Within PET-OMat-S (machine-learned potential), B2In4P5Sb [P3m1] is found to have a single-crystal elastic constant C11 of 61.36 GPa, a single-crystal elastic constant C12 of 36.94 GPa, a single-crystal elastic constant C13 of 71.80 GPa, a single-crystal elastic constant C33 of 99.76 GPa and a single-crystal elastic constant C44 of 18.43 GPa.
Within EAM (force field), AlAu2Mg [Fm-3m] is found to have a single-crystal elastic constant C11 of 104.4 GPa, a single-crystal elastic constant C12 of 112.8 GPa and a single-crystal elastic constant C44 of 42.40 GPa.
SrZn5 [F-43m] (on the lattice of SrAg5) was studied in PET-OMat-S (machine-learned potential), where its single-crystal elastic constant C11 equals 7.50 GPa, its single-crystal elastic constant C12 equals 33.27 GPa and its single-crystal elastic constant C44 equals -24.66 GPa.
CaGeIn2 [Fm-3m] was studied in vdW-DF-C09 (remark: doubtful: the cell is unstable against strain in DFT), where its single-crystal elastic constant C11 equals 29.28 GPa, its single-crystal elastic constant C12 equals 49.27 GPa and its single-crystal elastic constant C44 equals 14.50 GPa.
bcc La was studied in r²SCAN (remark: doubtful: the cell is unstable against strain in DFT), where its single-crystal elastic constant C11 equals -17.75 GPa, its single-crystal elastic constant C12 equals 46.46 GPa and its single-crystal elastic constant C44 equals 2.73 GPa. In the lab, it shows a C44 of 10 GPa (bcc, bcc phase, stabilised by temperature).
CPbYb3 [Pm-3m] was studied in GGA-PBEsol (remark: doubtful: the cell is unstable against strain in DFT), where its single-crystal elastic constant C11 equals 36.40 GPa, its single-crystal elastic constant C12 equals 52.88 GPa and its single-crystal elastic constant C44 equals 27.06 GPa.
Na2O6SZr [R-3] was studied in GGA-PBEsol, where its single-crystal elastic constant C11 equals 294.7 GPa, its single-crystal elastic constant C12 equals 112.8 GPa, its single-crystal elastic constant C13 equals 98.20 GPa and its single-crystal elastic constant C33 equals 290.8 GPa.
Within SevenNet-l3i5 (machine-learned potential), Re3Sb2V3 [R32] is found to have a single-crystal elastic constant C11 of 182.5 GPa, a single-crystal elastic constant C12 of 147.9 GPa, a single-crystal elastic constant C13 of 166.0 GPa, a single-crystal elastic constant C33 of 221.2 GPa and a single-crystal elastic constant C44 of 29.57 GPa.
Within AM05, Pt [Im-3m] (remark: doubtful: the cell is unstable against strain in DFT) is found to have a single-crystal elastic constant C11 of 208.2 GPa, a single-crystal elastic constant C12 of 316.6 GPa and a single-crystal elastic constant C44 of 170.6 GPa.
AuNiP [P4/nmm] (on the lattice of RhNiP) was studied in MACE-MPA-0 (machine-learned potential), where its single-crystal elastic constant C11 equals 351.4 GPa, its single-crystal elastic constant C12 equals 367.2 GPa, its single-crystal elastic constant C13 equals 279.5 GPa, its single-crystal elastic constant C33 equals 310.0 GPa and its single-crystal elastic constant C44 equals -7.14 GPa.
Within CHGNet 0.3.0 (machine-learned potential), O4TiV [I-4m2] is found to have a single-crystal elastic constant C11 of 182.9 GPa, a single-crystal elastic constant C12 of 213.1 GPa, a single-crystal elastic constant C13 of 119.1 GPa, a single-crystal elastic constant C33 of 154.7 GPa and a single-crystal elastic constant C44 of 27.65 GPa.
Within PET-OMAD-S (machine-learned potential), Ag4Bi3Cd4Sb [I4mm] (on the lattice of Mg4Ag4Bi3Sb) is found to have a single-crystal elastic constant C11 of 86.54 GPa, a single-crystal elastic constant C12 of 51.33 GPa, a single-crystal elastic constant C13 of 62.36 GPa, a single-crystal elastic constant C33 of 110.5 GPa and a single-crystal elastic constant C44 of -9.40 GPa.
Se3Ta4TeTi4 [I4mm] (on the lattice of Hf4Ta4TeSe3) was studied in r²SCAN+D3(BJ) (remark: doubtful), where its single-crystal elastic constant C11 equals 180.1 GPa, its single-crystal elastic constant C12 equals 30.05 GPa, its single-crystal elastic constant C33 equals 26.74 GPa, its Poisson's ratio (Voigt–Reuss–Hill average) equals 0.155, its speed of sound (longitudinal, polycrystalline) equals 3.135 km s⁻¹ and its Debye temperature from elastic wave velocities equals 238.8 K.
FeTa4Zn [P4/mmm] was studied in MACE-MPA-0 (machine-learned potential), where its single-crystal elastic constant C11 equals 227.8 GPa, its single-crystal elastic constant C12 equals 116.3 GPa, its single-crystal elastic constant C13 equals 146.1 GPa, its single-crystal elastic constant C33 equals 208.6 GPa and its single-crystal elastic constant C44 equals 50.44 GPa.
Within GGA-PBEsol, Zr2TiGa3 [P4/mmm] (remark: doubtful: the cell is unstable against strain in DFT) is found to have a single-crystal elastic constant C11 of 78.91 GPa, a single-crystal elastic constant C12 of 167.4 GPa, a single-crystal elastic constant C13 of 96.25 GPa, a single-crystal elastic constant C33 of 171.5 GPa and a single-crystal elastic constant C44 of 26.23 GPa.
Within PET-MAD-S 1.6 (machine-learned potential), F6SbTl [R-3] is found to have a single-crystal elastic constant C11 of 14.22 GPa, a single-crystal elastic constant C12 of 14.45 GPa, a single-crystal elastic constant C13 of 6.52 GPa, a single-crystal elastic constant C33 of 8.60 GPa and a single-crystal elastic constant C44 of 3.14 GPa.
LaNbS4 [I41/a] (on the lattice of LaVS4) was studied in r²SCAN, where its single-crystal elastic constant C11 equals 111.1 GPa, its single-crystal elastic constant C12 equals 68.34 GPa, its single-crystal elastic constant C13 equals 58.39 GPa, its single-crystal elastic constant C33 equals 92.01 GPa and its single-crystal elastic constant C44 equals 13.04 GPa.
GaMoTi4 [P4/mcc] was studied in MACE-MPA-0 (machine-learned potential), where its single-crystal elastic constant C11 equals 97.16 GPa, its single-crystal elastic constant C12 equals 120.8 GPa, its single-crystal elastic constant C13 equals 88.72 GPa, its single-crystal elastic constant C33 equals 140.3 GPa and its single-crystal elastic constant C44 equals 15.02 GPa.
NaLiZnTe2 [I-4m2] was studied in GGA-PBEsol (remark: doubtful: the cell is unstable against strain in DFT), where its single-crystal elastic constant C11 equals 61.07 GPa, its single-crystal elastic constant C12 equals 6.55 GPa, its single-crystal elastic constant C13 equals 11.11 GPa, its single-crystal elastic constant C33 equals 54.61 GPa and its single-crystal elastic constant C44 equals -8.71 GPa.
Mg2ScTa2 [I4/mmm] was studied in SevenNet-0 (machine-learned potential), where its single-crystal elastic constant C11 equals 107.0 GPa, its single-crystal elastic constant C12 equals 82.00 GPa, its single-crystal elastic constant C13 equals 74.46 GPa, its single-crystal elastic constant C33 equals 129.4 GPa and its single-crystal elastic constant C44 equals 23.89 GPa.
Within GGA-PBEsol, Ni [Pm-3n] (remark: doubtful: the cell is unstable against strain in DFT) is found to have a single-crystal elastic constant C11 of 411.4 GPa, a single-crystal elastic constant C12 of 122.8 GPa and a single-crystal elastic constant C44 of -37.71 GPa.
Within r²SCAN, CuNb [P4/nmm] (remark: doubtful: the cell is unstable against strain in DFT) is found to have a single-crystal elastic constant C11 of 128.3 GPa, a single-crystal elastic constant C12 of 226.1 GPa, a single-crystal elastic constant C13 of 133.0 GPa, a single-crystal elastic constant C33 of 274.0 GPa and a single-crystal elastic constant C44 of 48.62 GPa.
Bi2K2Na2Zn [R-3m] was studied in GGA-PBEsol, where its single-crystal elastic constant C11 equals 23.48 GPa, its single-crystal elastic constant C12 equals 7.57 GPa, its single-crystal elastic constant C13 equals 7.57 GPa, its single-crystal elastic constant C33 equals 33.44 GPa and its single-crystal elastic constant C44 equals -4.06 GPa.
Ca2Sb2Sr2Te [I4/mmm] was studied in MACE-MPA-0 (machine-learned potential), where its single-crystal elastic constant C11 equals 62.52 GPa, its single-crystal elastic constant C12 equals 3.27 GPa, its single-crystal elastic constant C13 equals 9.45 GPa, its single-crystal elastic constant C33 equals 74.43 GPa and its single-crystal elastic constant C44 equals -5.77 GPa.